Formula	Space group	System	experiment	Functional	Result
rhombohedral Ga₅N₄As	R3m, No. 160	-	-	HSE06	theoretical energy gap 0.0 eV
rock-salt HfN	-	+1.2% uniaxial strain along [111]	unstrained HfN (Fm-3m): band gap = 0 eV (a metal, no gap)	HSE06	theoretical energy gap 0.0 eV
CoPd2PtGe8	C2	-	-	PBEsol	DOS near EF (about ±0.4 eV) 0.335 states/eV per atom
tetragonal Zn₂SnSiAs₄	I-4, No. 82	-	-	r2SCAN	theoretical smallest valence-to-conduction band gap at the same k-point 0.975 eV
monoclinic Cd₄AsSe₂I	C2, No. 5	-	-	r2SCAN	theoretical energy gap 0.9 eV
α-AgGaO2	R-3m	+2.25% biaxial strain in the (0001) plane, other dimensions held	-	r2SCAN	hole effective mass (harmonic mean over directions) 0.948 m₀; ΔE vs. the undeformed cell 12.36 meV atom⁻¹; average in-plane normal stress (+ tensile, − compressive) 7.199 GPa
rhombohedral Nb₅CN₄	R-3m, No. 166	at 6 GPa	-	PBEsol	theoretical energy gap 0.0 eV
tetragonal Sr₅Cu	P4/mmm, No. 123	-	-	HSE06	average volume per atom 47 Å3/atom